DFT results

- decomposition of surface-bound CH2C(O)CHCC to surface-bound CHC(O)CHCC and hydrogen adatom on Rh(100): RPBE//rev-vdW-DF2 E_a from the adsorbed reactant 0.78 eV
- interstitial H near the interface of Al2O3 on 4H-SiC(0001), 4.6 Å into the amorphous Al2O3 from interface 2, the C face, (000-1), of 4H-SiC against Al2O3, bonded to 1 O at charge +1, bonded to 1 O at charge -1: HSE06 (remark: one site in one model; involves a charge that breaks a bond of the interface's own; the H stays a proton, with its electrons on the stack's own atoms; its depth differs with its charge) total spin moment in charge state -1 0.00 μB, nearest-neighbour distance of the H atom (H–O), q = -1 1.009 Å, IAO atomic charge of H for the defect in charge state -1 0.39 e
- wurtzite Al0.86B0.14N(0001) thin film sandwiched between MoSi2(110) electrodes under short-circuit conditions, 8 cation planes thick, ordered alloy with zigzag chains of the rarer cation, tetragonal MoSi2 strained to fit the film, abrupt single-domain model: TASK on r2SCAN+rVV10 geometries (remark: the same calculation in HSE06 missed its lab check; an electrode reconstructed) Φ_n (P pointing away from the interface) 3.67 eV, Φ_n (P pointing toward the interface) 3.25 eV, hole Schottky barrier height with polarization pointing away from the interface 2.43 eV, hole barrier height for polarization directed toward the interface 2.86 eV
- amorphous In-Zn oxide (In:Zn = 5:1), O atom (bonded to 3 In and 1 Zn at 2.09 to 2.21 Å), defect-free, quenched sample 6: HSE06 on r2SCAN geometries (remark: such values missed their lab check; a learned potential made the glass) ¹⁷O NMR quadrupolar coupling parameter C_Q -1.90 MHz
- polar orthorhombic HfO2 (space group Pca2_1) with 12.5% of the cations replaced by Sc and 6.25% by W, fully relaxed, single Hf26Sc4W2O64 SQS: PBEsol (remark: not checked against measurements) a-axis length 5.227 Å, unit-cell edge b 5.002 Å, c-axis lattice constant 5.033 Å
- the gas-phase oxidative addition NiCl2 + CH3OH → NiH(CH3O)Cl2: ωB97X-D3(BJ) (remark: a species has a lower, rearranged form; a species is a high-lying triplet, not what would really form) product O-H distance for the bond that was broken 3.45 Å, product Mayer bond order for the broken oxygen–hydrogen bond 0.03, newly formed Ni–O bond distance in the product 2.04 Å, Mayer bond order of the new Ni-O bond in the product 0.33, newly formed Ni–H bond distance in the product 1.41 Å, Mayer bond order of the new Ni-H bond in the product 0.81
- beta-Ga2O3 [C2/m], Ca on Ga's site, charge 0, spin 1/2, on the Ga site with 6 O at a mean 2.00 Å, about C1 symmetry, nucleus: Ga with 4 O at 1.81 to 1.91 Å, 1.91 Å from the atom with the most spin: r2SCAN on HSE06 geometries ⁶⁹Ga quadrupole coupling constant 32.6 MHz, atomic spin population (Voronoi partitioning) -0.006 electrons
- cyclo[CCHCHCHCH] adsorbed on the mixed Sc/Si termination of ScSi(010), axes labelled c < a < b: optB88-vdW//rev-vdW-DF2 (remark: the same calculation in rev-vdW-DF2 missed its lab check) formation energy with CH4(g) and H2(g) as reference states 4.66 eV
- reaction Ru(cyclo[C(CH2CH3)CCHCHCH])(dmpd)* → Ru(dmpd)* + cyclo[C(CH2CH3)CCHCHCH]* on Ru(10-15), dmpd: 2,4-dimethylpentadienyl: harmonic transition-state theory on r2SCAN+rVV10//rev-vdW-DF2 (remark: the same calculation in rev-vdW-DF2 missed its lab check on barriers; an adsorbate's ring lies on the surface, and has nearly left its metal) log10 of the forward rate constant in s⁻¹ at 200 °C 1.9, log10 of the forward rate constant in s⁻¹ at 300 °C 3.9, log10 of the forward rate constant in s⁻¹ at 400 °C 5.4
- amorphous In-Zn oxide (In:Zn = 1:1), O atom (bonded to 1 In and 3 Zn; 3.20 Å from the defect) at an O vacancy holding two H (charge +2; as one H on metal and a hydroxyl; the missing O was bonded to 3 In and 1 Zn; nearest metals Zn at 1.8 Å, In at 2.2 Å, In at 2.3 Å, In at 2.8 Å and In at 3.0 Å): HSE06 on r2SCAN geometries (remark: such values missed their lab check; a learned potential made the glass) ¹⁷O NMR quadrupolar coupling parameter C_Q -1.31 MHz
- antipolar orthorhombic Pbca Hf0.5Zr0.5O2 with a calcium cation fraction of 6.25% and a compensating oxygen-vacancy concentration of 3.12% of O sites, Hf15Zr15Ca2O62 SQS supercell, one configuration, matched to the polar phase's (001) plane at -2% biaxial strain, own lowest-energy orientation: r2SCAN+rVV10 (remark: not checked against measurements) ΔE relative to the polar Pca2_1 film -49.6 meV per formula unit
- 2H-aluminium nitride, C-Zr pair (C_N–Zr_Al), charge -1, spin 1/2, about Cs symmetry, nucleus: N with 4 Al at 1.89 to 1.91 Å, 3.52 Å from the atom with the most spin: HSE06 (remark: rough, as it's sensitive to the k-mesh) ¹⁴N principal hyperfine coupling constant (smallest in magnitude) 4.16 MHz, intermediate-magnitude principal value of the ¹⁴N hyperfine tensor 4.21 MHz, largest-magnitude principal value of the ¹⁴N hyperfine tensor 4.88 MHz, core polarisation term of the ¹⁴N isotropic HFCC -0.01 MHz
- GeH(GeH3)2-GeH3 + F⁻ + NH4⁺ in water, Ge-Ge bond cleavage (cluster model of germanium), explicit solvation by 3 extra waters, 1 molar etchant in preassociated form, direct channel, not via an adduct: LC-ωPBE-D3(BJ)/SMD//B3LYP-D4 (remark: this method missed its lab check) Gibbs free energy of the reactant complex relative to the separated reactants at 25 °C 21.0 kJ/mol, ΔG(separated reactants → intermediate) at 25 °C, with the bond cleaved and a new substituent on the central atom 166.6 kJ/mol, Gibbs free energy ΔG at 25 °C of the second transition state, in which the Ge–O bond forms and hydrogen is transferred, referenced to infinitely separated reactants 170.7 kJ/mol, ΔG of the product complex vs. separated reactants (25 °C) 76.3 kJ/mol
- isolated slab with 8 metal-atom layers built from bulk ferroelectric Pca21 Hf0.5Zr0.5O2 in the (110) orientation, peroxide-forming O adatoms at a coverage of 1 per 37 Å² on each side, polar axis along [001], Hf and Zr on alternating planes: r2SCAN+rVV10 (remark: not checked against measurements; the k-mesh can miss a band edge) mean electron affinity χ of the two faces, referenced to the bulk conduction band minimum 2.81 eV
- Co diffusion along the coincidence interface of Ru(0001) with β-Si3N4(0001), 25:3 lattice match, 30° rotation, strains of 2.6% and 2.6% in Si3N4: r2SCAN (remark: this method missed its lab check; an idealized interface) Q along [2-1-10] (formation + migration) 2.94 eV, Q along [01-10] (formation + migration) 2.94 eV, change in diffusion activation energy from bulk to boundary (direction of lowest activation energy) -1.86 eV, difference between grain-boundary and bulk activation energies plus segregation energy (lowest-barrier direction) -2.55 eV
- wurtzite GaN co-doped with Ca (16.7% of cation sites) and Zr (16.7% of cation sites), (0001) thin film under -2% biaxial strain, one quasirandom Ga32Ca8Zr8N48 supercell: r2SCAN+rVV10 (remark: not checked against measurements) kt² 2.8 %